Simulation summary

compound, space group, system, functional, result
Ho3TaO7, P1, -, r²SCAN, bulk modulus B_0 175 GPa
UMgPt6, "P4/mmm, #123", -, r²SCAN, computed E_g 0.00 eV
CaC2-type barium peroxide, -, (001)-oriented surface, r²SCAN, ΔE_ads of H2O -0.44 eV
Ta2Co2GaSb, "I-42d, #122", "(102)-oriented surface, no spin", r2SCAN+rVV10, specific surface energy 2.74 J/m²